DFT results

## substitutional Cu atom in the top layer of Mo(111)
r2SCAN+rVV10 on rescaled rev-vdW-DF2 geometries results
remark: the same calculation in rev-vdW-DF2 missed its lab check on pure metals
reaction energy ΔE for host + Cu(s) → Cu-substituted host + Mo(s): -0.16 eV

## one Cu atom filling a single W vacancy 1.2 Å beneath the Si-terminated (112) facet of tetragonal-phase WSi2
BEEF-vdW on rescaled rev-vdW-DF2 geometries results
remark: the same calculation in rev-vdW-DF2 missed its lab check on pure metals
reaction energy ΔE for host + Cu(s) → Cu-substituted host + W(s): 1.94 eV
impurity segregation energy, E(this site) − E(same site type 5.1 Å deep): -0.49 eV

## one zirconium atom incorporated on the iridium sublattice of IrAl at 0.3 Å below the Al/Ir-terminated (110) face
r2SCAN+rVV10 on rescaled rev-vdW-DF2 geometries results
remark: the same calculation in rev-vdW-DF2 missed its lab check on pure metals
reaction energy ΔE for host + Zr(s) → Zr-substituted host + Ir(s): 0.12 eV
impurity segregation energy, E(this site) − E(same site type 4.4 Å deep): -2.37 eV

## Rh(110) slab with a single N-for-Rh substitution at 4.0 Å depth, N displaced from the lattice site after relaxation
BEEF-vdW on rescaled rev-vdW-DF2 geometries results
remark: the same calculation in rev-vdW-DF2 missed its lab check on pure metals
formation energy of substitutional N at the Rh site relative to NH3(g) − 3/2 H2(g) and Rh(s): 3.48 eV
impurity segregation energy, E(this site) − E(same site type 5.2 Å deep): 0.06 eV

## Cu(110) slab with a single Pt-for-Cu substitution at 2.5 Å depth
r2SCAN+rVV10 on rescaled rev-vdW-DF2 geometries results
remark: the same calculation in rev-vdW-DF2 missed its lab check on pure metals; run without spin, though it may be magnetic
reaction energy ΔE for host + Pt(s) → Pt-substituted host + Cu(s): -0.46 eV
impurity segregation energy, E(this site) − E(same site type 3.7 Å deep): 0.19 eV

## Ge substituting for one Si atom at a depth of 0.5 Å in Si/Ti-terminated C54-TiSi2(131), crystal axes a, b, c in order of increasing length
r2SCAN+rVV10 on rescaled rev-vdW-DF2 geometries results
remark: the same calculation in rev-vdW-DF2 missed its lab check on pure metals; run without spin, though it may be magnetic
reaction energy ΔE for host + Ge(s) → Ge-substituted host + Si(s): 0.03 eV
impurity segregation energy, E(this site) − E(same site type 4.6 Å deep): -0.23 eV

## Ta substituting for one Si atom at a depth of 1.5 Å in Si-terminated CoSi2(111)
r2SCAN+rVV10 on rescaled rev-vdW-DF2 geometries results
remark: the same calculation in rev-vdW-DF2 missed its lab check on pure metals; the thin clean slab is slightly more stable with its upper planes slid
reaction energy ΔE for host + Ta(s) → Ta-substituted host + Si(s): 0.60 eV
impurity segregation energy, E(this site) − E(same site type 6.1 Å deep): -0.06 eV

## Si-terminated (112) slab of tetragonal MoSi2 with O substituted at one Si site 4.4 Å below the surface, O displaced from the lattice site after relaxation
rev-vdW-DF2 results
remark: this method missed its lab check on pure metals
formation energy of substitutional O on the Si site relative to H2O(g) − H2(g) and Si(s): 3.40 eV

## P in place of one Ni atom 1.7 Å below the Ni/Si-terminated NiSi(111) surface, axes b < a < c, P relaxes off the site
RPBE on rescaled rev-vdW-DF2 geometries results
remark: the same calculation in rev-vdW-DF2 missed its lab check on pure metals; a host atom moved far off its site; metastable, as the impurity lies over 1 eV lower away from the site
formation energy of substitutional P on the Ni site relative to PH3(g) − 3/2 H2(g) and ferromagnetic Ni(s): 1.80 eV
impurity segregation energy, E(this site) − E(same site type 4.0 Å deep): -0.85 eV

## In_Ni defect at a site 4.0 Å under the (111) surface of ferromagnetically ordered Ni
RPBE on rescaled rev-vdW-DF2 geometries results
remark: the same calculation in rev-vdW-DF2 missed its lab check on pure metals
formation energy of substitutional In on the Ni site relative to InH3(g) − 3/2 H2(g) and ferromagnetic Ni(s): -1.28 eV

## O substituting for one Si atom at a depth of 0.4 Å in Si-terminated TaSi2(10-12), O displaced from the lattice site after relaxation
rev-vdW-DF2 results
remark: this method missed its lab check on pure metals
formation energy of substitutional O on the Si site relative to H2O(g) − H2(g) and Si(s): -0.66 eV
impurity segregation energy, E(this site) − E(same site type 4.2 Å deep): -3.26 eV

## Si-terminated MnP-type RhSi(011) with Sn substituted for one Rh atom 3.3 Å below the surface, cell edges b₀ < a₀ < c₀
rev-vdW-DF2 results
remark: this method missed its lab check on pure metals; a whole plane shifted sideways, so it may depend on the slab's size
Sn-for-Rh substitution energy vs. α-Sn(s) and Rh(s): 2.86 eV

## Ru/Si-terminated CsCl-type RuSi(110) with one Ru atom replaced by Ta at a depth of 4.2 Å
rev-vdW-DF2 results
remark: this method missed its lab check on pure metals
reaction energy ΔE for host + Ta(s) → Ta-substituted host + Ru(s): 1.91 eV

## one magnesium atom incorporated on the scandium sublattice of Al3Sc at 4.9 Å below the Al/Sc-terminated (111) face
RPBE on rescaled rev-vdW-DF2 geometries results
remark: the same calculation in rev-vdW-DF2 missed its lab check on pure metals
reaction energy ΔE for host + Mg(s) → Mg-substituted host + Sc(s): 2.03 eV

## single Sn-for-Al substitution in the terminating Al plane of Al3Ta(110)
rev-vdW-DF2 results
remark: this method missed its lab check on pure metals
Sn-for-Al substitution energy vs. α-Sn(s) and Al(s): -0.06 eV
impurity segregation energy, E(this site) − E(same site type 5.3 Å deep): -1.12 eV

## substitutional titanium on an tantalum site in a-Ta36Si14N50, unweighted average over sites
DFT-r2SCAN results
remark: not checked against measurements; a learned potential made the glass; only 1 site gave a value
substitutional defect formation energy (bulk Ti and bulk Ta reservoirs): -1.29 eV

## substitutional tungsten on an titanium site in a-Ti42Si8N50, unweighted average over sites
RPBE on r2SCAN geometries results
remark: not checked against measurements; a learned potential made the glass
substitutional defect formation energy (bulk W and bulk Ti reservoirs): 2.58 eV

## substitutional iridium on an nickel site in a-Ni60Nb40, unweighted average over sites
DFT-r2SCAN results
remark: not checked against measurements; a learned potential made the glass; only 2 sites gave a value
substitutional defect formation energy (bulk Ir and bulk Ni reservoirs): -0.53 eV

## single Mo_Ru defect on a site 0.8 Å under the stepped (10-15) surface of Ru
r2SCAN+rVV10 on rescaled rev-vdW-DF2 geometries results
remark: the same calculation in rev-vdW-DF2 missed its lab check on pure metals
reaction energy ΔE for host + Mo(s) → Mo-substituted host + Ru(s): -0.39 eV
impurity segregation energy, E(this site) − E(same site type 3.9 Å deep): -0.05 eV

## Pd(100) slab with a single Cl-for-Pd substitution at 1.9 Å depth
BEEF-vdW on rescaled rev-vdW-DF2 geometries results
remark: the same calculation in rev-vdW-DF2 missed its lab check on pure metals; metastable, as the impurity lies over 1 eV lower away from the site
ΔE for host + HCl(g) → host with Cl replacing one Pd + ½ H2(g) + Pd(s): 2.08 eV
impurity segregation energy, E(this site) − E(same site type 3.9 Å deep): 0.08 eV

## substitutional aluminum on an titanium site in a-Ru50Ti50, unweighted average over sites
DFT-r2SCAN results
remark: not checked against measurements; a learned potential made the glass; only 1 site gave a value
substitutional defect formation energy (bulk Al and bulk Ti reservoirs): -0.26 eV

## single Pt_Ir defect on a site 2.2 Å under the stepped (211) surface of Ir
RPBE on rescaled rev-vdW-DF2 geometries results
remark: the same calculation in rev-vdW-DF2 missed its lab check on pure metals
reaction energy ΔE for host + Pt(s) → Pt-substituted host + Ir(s): 0.21 eV
impurity segregation energy, E(this site) − E(same site type 4.6 Å deep): -0.06 eV

## Ge in place of one Al atom 5.4 Å below the Al-terminated Al3Ti(110) surface
r2SCAN+rVV10 on rescaled rev-vdW-DF2 geometries results
remark: the same calculation in rev-vdW-DF2 missed its lab check on pure metals
reaction energy ΔE for host + Ge(s) → Ge-substituted host + Al(s): -0.05 eV

## Hf substituting for one Si atom at a depth of 3.2 Å in Si-terminated Mo3Si(110)
RPBE on rescaled rev-vdW-DF2 geometries results
remark: the same calculation in rev-vdW-DF2 missed its lab check on pure metals
reaction energy ΔE for host + Hf(s) → Hf-substituted host + Si(s): 1.85 eV

## Pd on Ta's site in amorphous Ta2N, mean over sites
PBEsol on r2SCAN geometries results
remark: not checked against measurements; a learned potential made the glass
substitutional defect formation energy (bulk Pd and bulk Ta reservoirs): 1.30 eV

## Ti(0001) slab with a single F-for-Ti substitution at 4.5 Å depth, F displaced from the lattice site after relaxation
r2SCAN+rVV10 on rescaled rev-vdW-DF2 geometries results
remark: the same calculation in rev-vdW-DF2 missed its lab check on pure metals; magnetic, but relaxed without spin
ΔE for host + HF(g) → host with F replacing one Ti + ½ H2(g) + Ti(s): 0.28 eV

## Ge in place of one Si atom 0.6 Å below the Co/Si-terminated CoSi(100) surface
BEEF-vdW on rescaled rev-vdW-DF2 geometries results
remark: the same calculation in rev-vdW-DF2 missed its lab check on pure metals; the clean slab may be magnetic
reaction energy ΔE for host + Ge(s) → Ge-substituted host + Si(s): 0.56 eV

## S_Al defect 2.2 Å beneath the Al/Rh-terminated (110) surface of RhAl
RPBE on rescaled rev-vdW-DF2 geometries results
remark: the same calculation in rev-vdW-DF2 missed its lab check on pure metals
formation energy of substitutional S on the Al site relative to H2S(g) − H2(g) and Al(s): 3.50 eV
impurity segregation energy, E(this site) − E(same site type 4.3 Å deep): -0.72 eV

## Mo in place of one Pt atom 4.0 Å below the Si-terminated PtSi(011) surface, axes b < a < c
r2SCAN+rVV10 on rescaled rev-vdW-DF2 geometries results
remark: the same calculation in rev-vdW-DF2 missed its lab check on pure metals
reaction energy ΔE for host + Mo(s) → Mo-substituted host + Pt(s): 0.94 eV

## substitutional silicon on an ruthenium site in a-Ru70Ta30, unweighted average over sites
DFT-r2SCAN results
remark: not checked against measurements; a learned potential made the glass
substitutional defect formation energy (bulk Si and bulk Ru reservoirs): -1.23 eV

## In on Ti's site in amorphous TiN, mean over sites
RPBE on r2SCAN geometries results
remark: not checked against measurements; a learned potential made the glass
substitutional defect formation energy (bulk In and bulk Ti reservoirs): 4.18 eV

## substitutional zirconium on an tantalum site in a-Ru50Ta50, unweighted average over sites
RPBE on r2SCAN geometries results
remark: not checked against measurements; a learned potential made the glass; only 2 sites gave a value
substitutional defect formation energy (bulk Zr and bulk Ta reservoirs): -0.19 eV